Simulation summary

anisotropic Eliashberg theory in PBEsol predicts that Pd2AlSi (Fm-3m) has a superconducting transition temperature from anisotropic Eliashberg theory of 3.4 K.
HSE06 predicts that Zn2TiSnO6 (R3) has a calculated minimum direct band gap of 4.69 eV.
r2SCAN predicts that YSn (Cmcm) has an E_f of -0.85 eV per atom.
an independent-particle absorption spectrum (r2SCAN, shifted to HSE06's gap) gives Sr5Hg7Ti12O36 (Immm) a Δn at 589 nm of 0.082 and a calculated blueshift of the optical absorption onset from the electronic band gap of 0.11 eV.